Compound; Symmetry; Case; Method; Volume per atom [Å^3/atom]
Mo3WTe2S2Se4; Pm; 2 + 2 superlattice; rev-vdW-DF2; 21.3